Relaxed structures from a DFT study of interstitial H at the perfect screw dislocation in SiC (F-43m)

They can include metastable forms and reference structures, such as a clean host or a free molecule. Learned potentials proposed many of the starting structures, and made any amorphous part.

The defect in the dipole's cell (C288HSi288, charge +3), relaxed in r2SCAN:
577
Lattice="16.3671 -15.1168 1.5399 15.8743 15.1168 -1.5401 0 0 12.3218" pbc="T T T"
Si 23.153 7.871 -0.751
C 10.64 7.188 -0.567
C 21.36 7.273 -0.593
Si 10.64 5.304 -0.516
Si 12.421 7.829 -0.462
Si 19.55 10.425 -0.464
C 14.234 4.708 -0.382
C 19.579 4.763 -0.441
Si 16.007 5.358 -0.378
C 15.999 7.245 -0.412
Si 17.777 7.892 -0.443
C 12.418 9.715 -0.434
C 17.769 9.781 -0.4
Si 14.192 10.364 -0.366
Si 14.259 2.822 -0.271
C 14.173 12.251 -0.253
Si 15.936 12.909 -0.225
C 10.921 -0.392 0.049
Si 31.341 0.306 0.018
C 15.881 14.796 -0.027
Si 4.423 0.37 0.066
C 19.778 -2.805 0.315
Si 10.873 -2.281 0.298
C 4.374 2.25 0.3
Si 27.69 2.782 0.321
Si 21.552 -2.166 0.376
C 25.9 2.116 0.406
C 9.126 -2.99 0.524
Si 6.146 2.868 0.506
Si 9.094 -4.818 0.601
C 6.143 4.755 0.586
C 23.4 -5.343 0.67
Si 24.064 5.344 0.689
C 24.064 7.228 0.736
C 7.283 -5.363 0.84
Si 7.936 5.339 0.818
C 7.942 7.229 0.772
Si 25.185 -4.744 0.912
C 22.263 4.77 0.914
Si 9.736 7.827 0.93
C 25.16 -2.809 0.991
Si 22.24 2.913 0.991
Si 20.462 7.907 0.983
C 20.459 9.798 1.031
Si 5.423 -2.135 1.14
C 8.269 -0.462 1.122
C 9.803 2.144 1.075
C 11.55 4.683 1.067
Si 13.328 5.326 1.134
Si 18.681 5.387 1.108
C 13.321 7.213 1.094
C 18.678 7.272 1.081
Si 15.098 7.86 1.129
Si 11.518 10.342 1.092
C 3.651 -2.798 1.2
Si 26.955 -2.252 1.214
H 23.607 0.094 1.227
C 20.484 2.257 1.211
Si 11.572 2.795 1.18
C 16.907 4.738 1.171
C 15.089 9.748 1.166
Si 16.864 10.397 1.165
C 15.162 2.194 1.306
Si 16.926 2.852 1.281
C 16.838 12.285 1.282
C 26.84 -0.374 1.457
C 18.767 -0.29 1.54
Si 1.753 0.34 1.547
Si 9.944 0.266 1.464
Si 15.223 0.308 1.513
Si 28.654 0.28 1.545
Si 20.492 0.381 1.456
C 5.318 -0.255 1.575
C 13.472 -0.35 1.558
C 15.41 -12.923 1.751
Si 17.177 -12.267 1.772
C 17.087 -2.831 1.771
Si 13.516 -2.237 1.751
Si 18.852 -2.177 1.79
C 28.599 2.161 1.81
Si 3.475 2.876 1.842
C 17.155 -10.379 1.882
Si 13.575 -9.795 1.917
Si 18.931 -9.734 1.944
Si 15.346 -7.259 1.923
C 15.337 -5.369 1.886
Si 17.112 -4.721 1.887
C 11.753 -2.888 1.854
C 11.792 -10.443 1.981
C 13.567 -7.906 1.958
C 18.926 -7.844 1.971
C 20.707 -5.315 2.02
Si 11.762 -4.774 1.961
Si 8.179 -2.249 2.01
Si 9.984 -7.287 2.121
Si 20.709 -7.209 2.069
C 9.984 -5.409 2.122
C 22.505 -2.787 2.06
Si 6.996 0.445 2.104
C 7.053 2.309 2.099
Si 24.989 2.801 2.09
Si 22.498 -4.699 2.151
C 24.977 4.688 2.158
Si 23.156 7.878 2.329
Si 6.376 -4.695 2.441
C 8.857 4.697 2.429
C 26.105 -5.407 2.467
C 6.384 -2.793 2.539
C 23.167 2.288 2.481
Si 8.856 2.804 2.496
Si 21.36 5.394 2.495
C 10.636 7.205 2.514
C 21.363 7.274 2.488
Si 24.301 -2.264 2.594
C 19.58 4.763 2.641
Si 10.642 5.315 2.564
Si 12.419 7.836 2.617
Si 17.775 7.89 2.638
C 12.412 9.723 2.645
Si 19.548 10.42 2.615
C 27.874 -2.888 2.737
C 14.229 4.703 2.698
Si 16.005 5.355 2.703
C 15.997 7.242 2.668
C 17.768 9.777 2.679
Si 14.188 10.368 2.714
Si 2.729 -2.175 2.803
Si 29.64 -2.238 2.84
Si 23.077 0.483 2.751
C 12.479 2.16 2.781
C 17.827 2.227 2.841
Si 14.251 2.815 2.811
Si 19.585 2.884 2.753
C 14.165 12.257 2.827
Si 15.931 12.911 2.856
C 29.593 -0.351 3.034
C 21.43 -0.258 3.045
Si 12.53 0.278 3.048
Si 17.872 0.341 3.045
C 10.729 -0.375 3.134
C 2.631 -0.292 3.056
C 16.129 -0.32 3.079
Si 26.077 0.271 3.139
Si 31.346 0.307 3.078
Si 4.366 0.361 3.139
C 15.868 14.798 3.057
C 18.076 -12.891 3.292
Si 14.501 -12.301 3.322
C 14.42 -2.864 3.306
Si 16.182 -2.208 3.277
C 14.477 -10.413 3.435
Si 16.255 -9.762 3.43
Si 14.438 -4.753 3.419
C 19.772 -2.798 3.397
Si 10.831 -2.252 3.378
C 4.371 2.251 3.381
Si 27.7 2.798 3.414
C 19.828 -10.357 3.491
C 16.246 -7.873 3.465
Si 12.669 -7.286 3.515
Si 18.025 -7.228 3.495
C 12.665 -5.4 3.486
C 18.017 -5.336 3.453
Si 19.796 -4.696 3.517
Si 21.543 -2.156 3.47
C 24.402 -0.464 3.536
C 25.925 2.144 3.515
Si 10.895 -9.809 3.567
Si 21.607 -9.727 3.631
C 10.888 -7.928 3.617
C 21.608 -7.844 3.64
C 9.043 -2.82 3.6
Si 6.135 2.924 3.597
Si 9.064 -4.743 3.678
C 6.138 4.784 3.673
Si 23.399 -7.25 3.8
C 23.406 -5.363 3.751
Si 24.061 5.342 3.771
C 24.063 7.227 3.813
C 7.278 -5.346 3.92
Si 7.939 5.344 3.901
C 7.943 7.231 3.856
Si 25.218 -4.824 3.991
C 22.264 4.757 4.001
Si 9.737 7.826 4.029
C 25.25 -2.993 4.072
Si 22.25 2.887 4.097
C 11.544 4.673 4.146
Si 20.457 7.905 4.063
C 20.452 9.79 4.113
Si 5.424 -2.157 4.219
C 9.784 2.116 4.177
Si 13.325 5.322 4.214
Si 18.679 5.386 4.189
C 13.319 7.211 4.172
C 18.675 7.27 4.161
Si 15.098 7.859 4.208
C 15.09 9.748 4.244
Si 11.518 10.336 4.185
Si 16.865 10.398 4.244
C 3.65 -2.809 4.278
Si 27.003 -2.283 4.296
C 20.486 2.251 4.295
Si 11.562 2.78 4.267
C 16.906 4.737 4.251
C 15.162 2.194 4.383
Si 16.925 2.852 4.361
C 16.841 12.288 4.359
C 27.048 -0.393 4.546
C 13.471 -0.353 4.605
C 5.259 -0.291 4.631
C 18.773 -0.287 4.618
Si 1.75 0.339 4.637
Si 15.219 0.306 4.575
Si 28.743 0.278 4.628
Si 6.978 0.419 4.624
Si 20.52 0.373 4.551
Si 9.897 0.242 4.721
C 15.41 -12.923 4.827
Si 13.512 -2.241 4.819
Si 17.177 -12.268 4.85
C 11.749 -2.894 4.91
C 17.086 -2.83 4.854
Si 18.851 -2.174 4.874
C 28.62 2.162 4.891
Si 3.474 2.875 4.925
C 17.155 -10.381 4.962
Si 13.578 -9.79 5
Si 18.931 -9.736 5.024
C 13.568 -7.902 5.041
Si 15.347 -7.257 5.005
C 15.337 -5.367 4.969
Si 11.76 -4.779 5.029
Si 17.112 -4.72 4.969
C 11.798 -10.434 5.067
C 18.924 -7.849 5.051
Si 20.706 -7.218 5.147
C 20.701 -5.329 5.098
C 22.49 -2.825 5.118
Si 9.983 -7.289 5.183
C 9.981 -5.41 5.171
Si 22.488 -4.717 5.225
C 24.399 -0.485 5.184
C 7.041 2.24 5.157
Si 24.964 2.802 5.178
C 24.97 4.692 5.242
Si 8.173 -2.301 5.266
Si 23.153 7.871 5.41
Si 6.366 -4.709 5.529
Si 24.301 -2.317 5.5
C 8.848 4.689 5.508
C 26.105 -5.411 5.58
C 6.366 -2.822 5.641
C 8.261 -0.471 5.608
C 23.163 2.233 5.585
Si 8.836 2.796 5.575
Si 10.64 5.303 5.645
Si 21.356 5.4 5.571
C 10.64 7.186 5.594
C 21.359 7.276 5.565
C 19.579 4.762 5.72
C 15.998 7.245 5.749
Si 12.421 7.828 5.699
Si 17.777 7.893 5.718
C 12.419 9.714 5.727
Si 19.55 10.426 5.696
C 27.874 -2.896 5.842
Si 19.586 2.881 5.832
C 14.233 4.708 5.779
Si 16.007 5.358 5.783
C 17.769 9.782 5.76
Si 14.192 10.363 5.795
Si 2.734 -2.17 5.882
Si 29.638 -2.241 5.934
C 12.497 2.164 5.862
C 17.824 2.226 5.922
Si 14.259 2.822 5.89
C 14.175 12.251 5.908
Si 15.937 12.909 5.936
Si 26.036 0.241 6.04
C 29.597 -0.355 6.146
C 2.661 -0.285 6.141
C 21.379 -0.293 6.126
Si 12.614 0.278 6.125
Si 17.864 0.34 6.119
Si 23.101 0.414 6.147
C 15.882 14.796 6.134
C 10.921 -0.392 6.209
C 16.111 -0.319 6.158
Si 31.345 0.306 6.177
Si 4.423 0.37 6.227
C 18.074 -12.89 6.374
Si 14.51 -12.296 6.403
C 14.409 -2.86 6.386
Si 16.174 -2.207 6.356
C 14.482 -10.41 6.515
Si 16.257 -9.761 6.51
C 16.247 -7.873 6.545
C 18.016 -5.34 6.533
Si 14.433 -4.75 6.499
C 19.77 -2.811 6.476
Si 10.873 -2.281 6.459
Si 21.542 -2.163 6.536
C 4.374 2.249 6.461
Si 27.689 2.782 6.485
C 19.828 -10.355 6.573
Si 10.888 -9.803 6.649
Si 12.665 -7.282 6.596
Si 18.025 -7.229 6.575
C 12.657 -5.393 6.567
Si 19.795 -4.701 6.596
C 25.907 2.116 6.574
Si 21.607 -9.72 6.722
C 10.88 -7.914 6.698
C 21.608 -7.837 6.725
C 9.126 -2.99 6.685
Si 6.146 2.868 6.667
C 6.143 4.755 6.747
C 23.402 -5.348 6.831
Si 9.094 -4.818 6.762
Si 23.402 -7.241 6.883
Si 24.063 5.35 6.852
C 7.943 7.227 6.934
C 24.064 7.233 6.897
C 7.283 -5.363 7
Si 7.936 5.338 6.98
Si 25.19 -4.753 7.076
C 22.26 4.784 7.075
Si 9.737 7.824 7.092
Si 20.461 7.909 7.143
C 25.174 -2.832 7.154
C 9.803 2.143 7.236
Si 22.254 2.927 7.152
C 11.55 4.683 7.228
C 18.677 7.273 7.241
C 20.459 9.799 7.192
Si 5.422 -2.135 7.301
C 8.269 -0.462 7.283
Si 11.572 2.795 7.341
C 16.906 4.738 7.332
Si 13.328 5.326 7.295
Si 18.681 5.388 7.269
C 13.32 7.213 7.256
Si 15.098 7.86 7.291
C 15.089 9.748 7.327
Si 11.519 10.339 7.254
Si 16.864 10.397 7.326
C 3.65 -2.798 7.36
Si 26.962 -2.257 7.375
C 20.491 2.252 7.372
Si 16.925 2.852 7.442
C 16.837 12.285 7.443
C 15.162 2.194 7.467
C 26.866 -0.378 7.616
Si 9.944 0.266 7.625
Si 20.484 0.363 7.617
C 5.318 -0.255 7.736
C 13.471 -0.35 7.72
C 18.752 -0.292 7.7
Si 1.754 0.34 7.708
Si 15.222 0.308 7.675
Si 28.665 0.278 7.703
C 15.412 -12.923 7.911
Si 17.177 -12.266 7.933
C 17.083 -2.832 7.932
Si 13.516 -2.237 7.912
Si 18.847 -2.178 7.949
C 17.155 -10.379 8.043
C 15.336 -5.369 8.047
Si 17.11 -4.722 8.047
C 11.753 -2.887 8.015
C 28.604 2.16 7.97
Si 3.475 2.876 8.003
C 11.793 -10.443 8.143
Si 13.576 -9.794 8.078
Si 18.931 -9.734 8.105
C 13.567 -7.905 8.119
C 18.926 -7.845 8.131
Si 15.346 -7.259 8.084
Si 11.762 -4.774 8.122
Si 20.709 -7.209 8.229
C 20.707 -5.317 8.18
C 22.508 -2.793 8.213
Si 8.18 -2.248 8.171
Si 9.984 -7.285 8.282
C 9.984 -5.407 8.283
Si 22.498 -4.699 8.31
Si 6.996 0.445 8.265
C 7.053 2.309 8.261
Si 24.984 2.809 8.251
C 24.981 4.697 8.319
Si 23.156 7.882 8.49
C 26.107 -5.414 8.631
Si 6.377 -4.694 8.602
Si 23.124 0.447 8.627
C 23.176 2.311 8.648
C 8.857 4.696 8.591
C 21.362 7.28 8.649
C 6.385 -2.792 8.7
Si 24.308 -2.262 8.733
Si 8.856 2.804 8.658
Si 10.642 5.314 8.726
Si 21.359 5.4 8.655
C 10.636 7.204 8.677
C 19.58 4.765 8.8
C 15.997 7.242 8.83
Si 12.419 7.835 8.779
Si 17.776 7.89 8.799
C 12.412 9.722 8.808
C 17.768 9.777 8.84
Si 19.548 10.42 8.777
C 27.877 -2.892 8.899
C 12.479 2.16 8.943
Si 19.588 2.884 8.906
C 14.229 4.703 8.859
Si 16.005 5.355 8.864
Si 14.188 10.367 8.876
Si 2.729 -2.175 8.964
Si 29.642 -2.239 9.002
C 17.827 2.228 9.002
Si 14.251 2.815 8.972
C 14.164 12.256 8.99
Si 15.93 12.911 9.019
C 29.597 -0.351 9.196
C 2.631 -0.292 9.218
C 16.127 -0.32 9.242
C 21.447 -0.253 9.187
Si 12.53 0.278 9.21
Si 17.869 0.342 9.204
Si 31.348 0.307 9.24
C 15.868 14.798 9.22
C 10.73 -0.374 9.295
Si 26.085 0.267 9.274
Si 4.366 0.361 9.3
Si 16.181 -2.208 9.438
C 18.077 -12.89 9.453
Si 14.504 -12.301 9.482
C 14.42 -2.864 9.467
Si 10.831 -2.252 9.54
C 4.371 2.251 9.542
C 14.479 -10.412 9.596
Si 16.256 -9.762 9.591
C 16.246 -7.873 9.625
C 12.666 -5.399 9.647
C 18.017 -5.336 9.613
Si 14.439 -4.752 9.58
C 19.772 -2.798 9.553
Si 21.543 -2.141 9.609
C 24.411 -0.47 9.59
Si 27.703 2.798 9.572
C 19.828 -10.357 9.652
Si 10.896 -9.805 9.728
Si 12.67 -7.285 9.676
Si 18.025 -7.228 9.655
Si 19.797 -4.694 9.676
C 25.93 2.144 9.67
Si 21.607 -9.727 9.792
C 10.89 -7.925 9.778
C 21.607 -7.844 9.801
Si 9.064 -4.742 9.839
C 9.043 -2.819 9.761
Si 6.135 2.924 9.758
C 6.138 4.785 9.834
C 23.405 -5.363 9.911
Si 24.06 5.346 9.928
Si 23.399 -7.249 9.961
C 7.943 7.232 10.017
C 24.063 7.231 9.974
C 7.279 -5.344 10.082
Si 7.939 5.345 10.062
Si 25.217 -4.824 10.15
C 25.25 -2.995 10.224
Si 22.257 2.892 10.219
C 22.262 4.764 10.161
Si 9.736 7.828 10.191
Si 20.458 7.906 10.225
C 9.784 2.116 10.339
C 11.545 4.673 10.308
Si 18.68 5.386 10.349
C 13.319 7.211 10.334
C 18.676 7.27 10.322
C 20.452 9.791 10.275
Si 11.516 10.338 10.346
C 3.65 -2.809 10.439
Si 5.424 -2.157 10.38
Si 11.562 2.78 10.429
C 16.906 4.737 10.412
Si 13.325 5.322 10.375
Si 15.098 7.859 10.37
C 15.09 9.748 10.406
Si 16.866 10.398 10.405
Si 27.001 -2.286 10.453
C 15.162 2.194 10.544
C 20.491 2.258 10.45
Si 16.925 2.852 10.52
C 16.841 12.287 10.521
C 27.046 -0.394 10.698
Si 15.22 0.307 10.737
Si 20.522 0.382 10.673
C 13.472 -0.353 10.768
C 5.259 -0.291 10.792
C 18.781 -0.286 10.777
Si 1.75 0.339 10.799
Si 28.743 0.277 10.787
Si 6.978 0.419 10.785
Si 9.897 0.242 10.883
C 15.412 -12.923 10.988
Si 17.178 -12.268 11.012
C 17.089 -2.828 11.015
Si 13.512 -2.24 10.98
Si 18.855 -2.173 11.031
C 17.155 -10.38 11.123
C 15.339 -5.366 11.13
Si 17.114 -4.719 11.129
C 11.749 -2.894 11.072
C 28.621 2.161 11.05
Si 3.474 2.876 11.086
C 11.8 -10.433 11.227
Si 13.579 -9.789 11.161
Si 18.931 -9.736 11.185
C 13.57 -7.901 11.202
C 18.925 -7.848 11.211
Si 15.348 -7.256 11.166
Si 11.761 -4.778 11.19
C 24.39 -0.48 11.238
Si 9.983 -7.287 11.344
Si 20.706 -7.216 11.308
C 9.981 -5.408 11.332
C 20.701 -5.327 11.258
C 22.488 -2.821 11.273
C 7.041 2.241 11.318
Si 24.978 2.806 11.318
Si 22.487 -4.715 11.382
Si 8.173 -2.3 11.427
C 24.97 4.692 11.398
Si 24.294 -2.311 11.635
C 26.103 -5.408 11.742
Si 6.367 -4.709 11.691
C 23.163 2.251 11.728
Si 8.836 2.796 11.736
C 8.848 4.689 11.669
Si 21.358 5.397 11.73
C 6.366 -2.821 11.802
C 8.261 -0.47 11.769
C 27.869 -2.895 12.004
Si 2.734 -2.17 12.043
Si 23.051 0.445 12.024
C 12.497 2.164 12.024
Si 19.585 2.884 11.985
Si 29.635 -2.241 12.096
C 17.825 2.227 12.081
Si 26.035 0.247 12.178
C 29.59 -0.354 12.31
C 2.661 -0.285 12.302
C 16.117 -0.318 12.32
C 21.399 -0.277 12.294
Si 12.614 0.279 12.287
Si 17.87 0.342 12.279
C 18.074 -12.89 12.535
C 14.411 -2.859 12.547
Si 16.177 -2.206 12.517
Si 14.511 -12.296 12.564
C 14.483 -10.41 12.676
C 19.828 -10.355 12.734
Si 16.258 -9.761 12.671
C 16.248 -7.872 12.706
Si 18.026 -7.228 12.736
C 12.658 -5.393 12.728
C 18.018 -5.338 12.694
Si 14.434 -4.749 12.66
Si 10.89 -9.802 12.807
Si 12.666 -7.281 12.757
Si 19.798 -4.699 12.757
Si 21.607 -9.719 12.883
C 10.881 -7.913 12.858
C 21.608 -7.836 12.886
Si 23.402 -7.239 13.043
